According to r2SCAN meta-GGA, intermetallic GdPdSn in Pnma has a reaction energy for loss of gadolinium as a solid of 1.81 eV/atom.